Calculated properties

With PBEsol at r2SCAN's lattice, we obtain for Al_{Y}–F_{O} in bixbyite Y2O3 (C1 geometry, q = -1) (remark: the structure may be metastable in r2SCAN) an average distance between the defect Al atom and 3 neighboring O atoms of 1.855 Å and an average distance between the defect F atom and 2 neighboring Y atoms of 2.269 Å.